Calculated properties

ordered GdCuGe₀.₅Sn₀.₅ [P6̄m2, no. 187] / PBEsol / calculated density: 8.639 g/cc / average nearest-neighbour interatomic distance: 2.694 Å / a: 4.333 Å / lattice parameter c: 7.481 Å / mean Gd-site bond distance (CN = 12): 3.124 Å
GeSbS₃ [R3m, no. 160] / rVV10 / calculated density: 4.246 g/cc / average nearest-neighbour interatomic distance: 2.653 Å / a: 3.821 Å / lattice parameter c: 26.97 Å / S-site bond distance averaged over the first neighbor shell: 2.733 Å
scheelite-type BaMoO₄ [I4₁/a, no. 88], (001)-plane biaxial strain: +0.75% / PBEsol / εs: 10.2; vs experimental value: unstrained BaMoO4 (I41/a): static permittivity = 9.3 (ceramic, microwave frequency)
TiPt2Se6 [P-3m1], at 8 GPa / r2SCAN+D3(BJ) (remark: without LO-TO splitting) / top zone-centre optical mode: 322 1/cm
Ca₄N₂HI [R3̄m, no. 166] / optB88-vdW / harmonic average of the effective mass of holes over crystal directions: 0.639 m0
fluorite-type PtSn2 [Fm-3m] / r2SCAN+SOC (remark: doubtful) / average DOS within approximately ±0.4 eV of the Fermi level: 0.387 states/eV per atom
Sr₂Fe₂OS₂Cl₂ [I4/mmm, no. 139], ε_[001] = +2%, uniaxial / r2SCAN / atomic volume: 19.6 Å³/atom
CdI2-type HfSe₂ / r2SCAN+D3(BJ) (remark: doubtful: two programs disagree under rev-vdW-DF2) / c-axis component of the lattice thermal conductivity tensor at 300 K: 2.349 W/(m K)